Computed values

* SrSnTeO6 (P312), In substituting for Sn, 1 in 6: r²SCAN total spin moment ms of the cell 1 μB, maximum atom-resolved spin moment 0.109 μB
* ScMnO3 (P21/c), N substituting for O (site 1 of 3), 1 in 24: r²SCAN (remark: not the ground state) total spin moment ms of the cell 31 μB, maximum atom-resolved spin moment 3.504 μB
* hexagonal AgNiO2 (P6_3/mmc, No. 194), cadmium substitutional on silver, 1 in every 8 substituted: HSE12 total spin moment ms of the cell 9 μB, maximum atom-resolved spin moment 1.433 μB
* PbZnS2 (P3m1), neutral Pb vacancy (3-fold site), 32-atom cell: r2SCAN+rVV10 total spin moment ms of the cell 1.913 μB, maximum atom-resolved spin moment 0.457 μB
* ScInO3 (scandium indium oxide) (R3, No. 146), neutral indium monovacancy (site 2 of 2), 40 atoms per supercell: GGA-PBEsol total spin moment ms of the cell 3 μB, maximum atom-resolved spin moment 0.538 μB
* KGeH3 (P2_1/m, No. 11), antimony substitutional on germanium, 1 in every 6 substituted: r2SCAN+rVV10 total spin moment ms of the cell 1 μB, maximum atom-resolved spin moment 0.203 μB
* ordered Ga0.75Al0.25As0.875Sb0.125 (Pmm2, No. 25), neutral aluminum monovacancy, 32 atoms per supercell: r²SCAN (remark: doubtful: the moment doesn't fit the electron count, so bands are partly filled on this k-mesh) total spin moment ms of the cell 1.886 μB, maximum atom-resolved spin moment 0.205 μB
* InAsO4 (Cmcm, No. 63), lead substitutional on indium, 1 in every 8 substituted: GGA-PBEsol total spin moment ms of the cell 0.926 μB, maximum atom-resolved spin moment 0.170 μB
* α-GeTe (R3m), Fe substituting for Ge, 12.5% Fe: LDA+U+SOC total spin moment ms of the cell 4.001 μB, maximum atom-resolved spin moment 3.601 μB, max. abs. orbital moment on a single atom 0.472 μB
* Mg2CuAs2O8 (P-1, No. 2), neutral oxygen monovacancy (site 4 of 4), 26 atoms per supercell: r2SCAN+rVV10 total spin moment ms of the cell 2 μB, maximum atom-resolved spin moment 0.690 μB
* LiCu2TaSe4 (lithium copper tantalum selenide) (P-42m, No. 111), tungsten substitutional on tantalum, 1 in every 4 substituted: MS1 total spin moment ms of the cell 1 μB, maximum atom-resolved spin moment 0.603 μB
* NbVO5 (niobium vanadium oxide) (Pnma, No. 62), zirconium substitutional on vanadium, 1 in every 4 substituted: vdW-DF-C09 (remark: doubtful) total spin moment ms of the cell 0.497 μB, maximum atom-resolved spin moment 0.054 μB
* CaZnAsH (R-3m, No. 166), neutral calcium interstitial, 56 atoms per supercell: WC (remark: doubtful) total spin moment ms of the cell 0.000 μB
* Ga7AlN5P3 (Pm, No. 6), neutral nitrogen interstitial, 32 atoms per supercell: r2SCAN+D3(BJ) total spin moment ms of the cell 0.998 μB, maximum atom-resolved spin moment 0.344 μB
* LaCrP2O8 (P-3), Sn substituting for P, 1 in 6: r2SCAN+rVV10 total spin moment ms of the cell 8 μB, maximum atom-resolved spin moment 2.260 μB
* BaBOF3 (P2_1/c, No. 14), sulfur substitutional on fluorine (site 1 of 3), 1 in every 24 substituted: r2SCAN+rVV10 (remark: doubtful: the cell isn't fully relaxed) total spin moment ms of the cell 1 μB, maximum atom-resolved spin moment 0.442 μB
* D03 Fe3Ga, mercury substitutional on gallium, 12.5% Hg doping: v2-sregTM total spin moment ms of the cell 51.52 μB, maximum atom-resolved spin moment 2.381 μB
* ordered MgS0.5Te0.5 (R3m, No. 160), neutral magnesium monovacancy (next to 1 S and 3 Te), 64 atoms per supercell: PBEsol+SOC total spin moment ms of the cell 0.006 μB, maximum atom-resolved spin moment 0.000 μB
* ordered Cd0.5Zn0.5S (P3m1, No. 156), neutral zinc monovacancy (site 1 of 3), 36 atoms per supercell: GGA-PBEsol (remark: doubtful: the moment doesn't fit the electron count, so bands are partly filled on this k-mesh) total spin moment ms of the cell 0.916 μB, maximum atom-resolved spin moment 0.092 μB
* SrVO3 (strontium vanadium oxide) (P2_1/m, No. 11), bismuth substitutional on vanadium, 1 in every 6 substituted: GGA-PBEsol total spin moment ms of the cell 4 μB, maximum atom-resolved spin moment 0.696 μB
* BeP2 (beryllium phosphide) (C2/c, No. 15), lead substitutional on phosphorus (site 1 of 5), 1 in every 16 substituted: AM05 (remark: doubtful) total spin moment ms of the cell 0.110 μB, maximum atom-resolved spin moment 0.034 μB
* ordered Ga0.875Al0.125P0.5As0.5 (R3m, No. 160), cadmium substitutional on gallium (site 2 of 7), 14.3% Cd doping: r²SCAN (remark: doubtful: the k-mesh, or the interpolation on it, may be too coarse) total spin moment ms of the cell 0.353 μB, maximum atom-resolved spin moment 0.181 μB
* Ba2AuP (barium gold phosphide) (R-3m, No. 166), neutral phosphorus monovacancy, 28 atoms per supercell: r²SCAN (remark: doubtful: the moment doesn't fit the electron count, so bands are partly filled on this k-mesh) total spin moment ms of the cell 1.25 μB, maximum atom-resolved spin moment 0.022 μB
* CoN2O2I (Pnma, No. 62), sulfur substitutional on nitrogen (site 1 of 2), 1 in every 16 substituted: rVV10 (remark: doubtful: the cell isn't fully relaxed) total spin moment ms of the cell 1 μB, maximum atom-resolved spin moment 0.258 μB